First-principles data

PBE0-D3(BJ) run on gaseous Si(CH2Ph)F3 finished: permanent electric dipole moment = 2.32 D, HOMO eigenvalue = -7.24 eV, calculated ΔE_HOMO-LUMO = 6.70 eV, E_ZPVE = 337.9 kJ/mol, standard molar entropy at 298 K = 419 J/(mol K), ω of the strongest IR band (harmonic) = 971 cm⁻¹
scalar-relativistic r²SCAN run on isolated neutral C–Re diatomic system, lowest electronic state found, positive when Re carries the partial positive charge finished: dipole moment at a separation of 1.1 Å = 0.24 D, dipole moment at a separation of 1.2 Å = 1.15 D, dipole moment at a separation of 1.3 Å = 1.95 D, dipole moment at a separation of 1.4 Å = 2.60 D, dipole moment at a separation of 1.5 Å = 3.09 D
PBE0-D3(BJ) run on gaseous Al(acac)(CH3)2, acac: acetylacetonate finished: molecular dipole = 4.59 D, energy of the highest occupied molecular orbital (HOMO) = -6.67 eV, calculated E_LUMO − E_HOMO = 4.79 eV, zero-point energy, E_ZPE = 485.5 kJ/mol, standard molar entropy at 298 K = 472 J/(mol K)
PBE0-D3(BJ) run on gaseous SiCl3I finished: molecular dipole = 0.47 D, energy of the highest occupied molecular orbital (HOMO) = -8.28 eV, calculated E_LUMO − E_HOMO = 6.70 eV, zero-point energy, E_ZPE = 17.1 kJ/mol, standard molar entropy at 298 K = 363 J/(mol K)
ωB97M-V without VV10//ωB97X-D3(BJ) run on gaseous SnCl2(OH), name: dichloro(hydroxo)tin finished: net dipole moment = 2.45 D
PBE0-D3(BJ) run on gaseous SnBr4 finished: permanent electric dipole moment = 0.01 D, HOMO eigenvalue = -8.89 eV, calculated ΔE_HOMO-LUMO = 5.48 eV, E_ZPVE = 8.6 kJ/mol, standard molar entropy at 298 K = 400 J/(mol K), ω of the strongest IR band (harmonic) = 281 cm⁻¹
ωB97M-V without VV10//ωB97X-D3(BJ) run on gaseous HfHF3, name: trifluorohydridohafnium finished: net dipole moment = 0.08 D
PBE0-D3(BJ) run on gaseous Si(allyl)(OMe)3 finished: permanent electric dipole moment = 1.21 D, HOMO eigenvalue = -7.02 eV, calculated ΔE_HOMO-LUMO = 6.84 eV, E_ZPVE = 523.9 kJ/mol, standard molar entropy at 298 K = 505 J/(mol K), ω of the strongest IR band (harmonic) = 1147 cm⁻¹
PBE0-D3(BJ) run on gaseous ZrCl4(NH2Me) finished: permanent electric dipole moment = 5.59 D, HOMO eigenvalue = -8.84 eV, calculated ΔE_HOMO-LUMO = 6.57 eV, E_ZPVE = 191.1 kJ/mol, standard molar entropy at 298 K = 455 J/(mol K), ω of the strongest IR band (harmonic) = 397 cm⁻¹
scalar-relativistic r²SCAN run on an isolated pair of neutral S and Y atoms, lowest electronic state found, positive if the Y end is positive finished: dipole moment at a separation of 1.1 Å = 1.38 D, dipole moment at a separation of 1.2 Å = 1.51 D, dipole moment at a separation of 1.3 Å = -1.63 D, dipole moment at a separation of 1.4 Å = -0.14 D, dipole moment at a separation of 1.5 Å = 0.75 D, dipole moment at a separation of 1.6 Å = 1.68 D
scalar-relativistic r²SCAN run on an isolated pair of neutral Si and Ti atoms, lowest electronic state found, positive if the Ti end is positive finished: dipole moment at a separation of 0.45 Å = 5.36 D, dipole moment at a separation of 0.5 Å = 5.34 D, dipole moment at a separation of 0.6 Å = 4.50 D, dipole moment at a separation of 0.7 Å = 2.08 D, dipole moment at a separation of 0.8 Å = 2.09 D, dipole moment at a separation of 0.9 Å = 3.07 D
ωB97X-D3(BJ) run on gaseous Zn(C2H5)Br finished: net dipole moment = 2.51 D
scalar-relativistic r²SCAN run on an isolated pair of neutral H and Cd atoms, lowest electronic state found, positive if the Cd end is positive finished: dipole moment at a separation of 0.25 Å = -0.21 D, dipole moment at a separation of 0.3 Å = -0.21 D, dipole moment at a separation of 0.35 Å = -0.20 D, dipole moment at a separation of 0.4 Å = -0.20 D, dipole moment at a separation of 0.45 Å = -0.21 D, dipole moment at a separation of 0.5 Å = -0.23 D
ωB97M-V without VV10//ωB97X-D3(BJ) run on gaseous MoO2MeCl, name: chloro(methyl)dioxomolybdenum finished: net dipole moment = 2.46 D
ωB97X-D3(BJ) run on gaseous MoH(SiH3)Br4 (remark: a species has a lower, rearranged form) finished: net dipole moment = 0.80 D
rev-vdW-DF2 run on gaseous Ga2(C5H9O2)2(Et)4 (C5H9O2 has SMILES [O-]CC1CCCO1), from the crystal with space group P21/c, 4 formula units per primitive cell, hypothetical packing copied from the Al analogue finished: permanent electric dipole moment (μ) = 0.34 D, mean bond length ⟨d(Ga–O)⟩ = 2.211 Å, mean bond length ⟨d(Ga–C)⟩ = 1.983 Å
PBE0-D3(BJ) run on gaseous Zr(iBu)(OMe)3 finished: permanent electric dipole moment = 1.73 D, HOMO eigenvalue = -6.43 eV, calculated ΔE_HOMO-LUMO = 6.11 eV, E_ZPVE = 640.8 kJ/mol, standard molar entropy at 298 K = 595 J/(mol K), ω of the strongest IR band (harmonic) = 1209 cm⁻¹
scalar-relativistic r²SCAN run on an isolated pair of neutral Ar and Kr atoms, lowest electronic state found, positive if the Kr end is positive finished: dipole moment at a separation of 0.5 Å = 0.85 D, dipole moment at a separation of 0.6 Å = 0.19 D, dipole moment at a separation of 0.7 Å = -0.04 D, dipole moment at a separation of 0.8 Å = -0.02 D, dipole moment at a separation of 0.9 Å = -0.13 D, dipole moment at a separation of 1 Å = 0.28 D
ωB97M-V without VV10//ωB97X-D3(BJ) run on gaseous AlMe(O2CH), name: (formato)(methyl)aluminium finished: net dipole moment = 1.20 D
ωB97M-V without VV10//ωB97X-D3(BJ) run on gaseous In(allyl), name: (allyl)indium (remark: a structure keeps a stray imaginary mode) finished: net dipole moment = 0.77 D
ωB97M-V without VV10//ωB97X-D3(BJ) run on gaseous GaF3, name: gallium trifluoride finished: net dipole moment = 0.01 D
ωB97M-V without VV10//ωB97X-D3(BJ) run on gaseous Ge(OH)(acac), name: (acetylacetonato)(hydroxo)germanium finished: net dipole moment = 2.44 D
PBE0-D3(BJ) run on gaseous [Ga(OiPr)]2 finished: permanent electric dipole moment = 0.00 D, HOMO eigenvalue = -5.71 eV, calculated ΔE_HOMO-LUMO = 4.96 eV, E_ZPVE = 514.9 kJ/mol, standard molar entropy at 298 K = 502 J/(mol K), ω of the strongest IR band (harmonic) = 1161 cm⁻¹
PBE0-D3(BJ) run on gaseous AsMe2(SiMe3) finished: permanent electric dipole moment = 1.23 D, HOMO eigenvalue = -6.17 eV, calculated ΔE_HOMO-LUMO = 5.89 eV, E_ZPVE = 487.1 kJ/mol, standard molar entropy at 298 K = 470 J/(mol K), ω of the strongest IR band (harmonic) = 847 cm⁻¹
PBE0-D3(BJ) run on gaseous Ti(MeCp)F3 finished: permanent electric dipole moment = 3.89 D, HOMO eigenvalue = -7.67 eV, calculated ΔE_HOMO-LUMO = 5.76 eV, E_ZPVE = 314.0 kJ/mol, standard molar entropy at 298 K = 424 J/(mol K), ω of the strongest IR band (harmonic) = 723 cm⁻¹
scalar-relativistic r²SCAN run on isolated neutral Cl–Sr diatomic system, lowest electronic state found, positive when Sr carries the partial positive charge finished: dipole moment at a separation of 1.1 Å = 0.98 D, dipole moment at a separation of 1.2 Å = 0.79 D, dipole moment at a separation of 1.3 Å = -0.97 D, dipole moment at a separation of 1.4 Å = 0.01 D, dipole moment at a separation of 1.5 Å = 0.38 D, dipole moment at a separation of 1.6 Å = 1.01 D
ωB97X-D3(BJ) run on gaseous Al(Si(CH3)(OSiH3)2)(CH3)2 finished: net dipole moment = 0.99 D
PBE0-D3(BJ) run on gaseous Fe(iPr-fmd)2, iPr-fmd: N,N'-diisopropylformamidinato finished: permanent electric dipole moment = 0.01 D, HOMO eigenvalue = -5.30 eV, calculated ΔE_HOMO-LUMO = 4.81 eV, E_ZPVE = 1132.6 kJ/mol, standard molar entropy at 298 K = 714 J/(mol K), ω of the strongest IR band (harmonic) = 1623 cm⁻¹
ωB97M-V without VV10//ωB97X-D3(BJ) run on gaseous Zn(OiPr)2, name: diisopropoxozinc finished: net dipole moment = 1.53 D
ωB97X-D3(BJ) run on gaseous Cu(SiH3)(vtms), vtms: vinyltrimethylsilane, SiC5H12 finished: net dipole moment = 6.25 D
scalar-relativistic r²SCAN run on isolated neutral H–Ga diatomic system, lowest electronic state found, positive when Ga carries the partial positive charge finished: dipole moment at a separation of 1.2 Å = -1.47 D, dipole moment at a separation of 1.3 Å = -1.11 D
scalar-relativistic r²SCAN run on isolated neutral P–Nb diatomic system, lowest electronic state found, positive when Nb carries the partial positive charge finished: dipole moment at a separation of 1.1 Å = 1.68 D, dipole moment at a separation of 1.2 Å = 1.61 D, dipole moment at a separation of 1.3 Å = -1.21 D, dipole moment at a separation of 1.4 Å = -0.19 D, dipole moment at a separation of 1.5 Å = 0.70 D, dipole moment at a separation of 1.6 Å = 1.53 D